Simulation summary

HSE06-D3//r²SCAN+rVV10 predicts that SiMe3(NHSiMe3) adsorbed on amorphous SiO2 with 4.1 F per nm² (coverage 0.69 × 10¹⁴ cm⁻², molecular state) (remark: not checked against measurements; one small patch, and a learned potential made the glass; the surface is metastable, as it has a lower form) has an adsorption energy, negative when adsorption is favourable of -0.87 eV.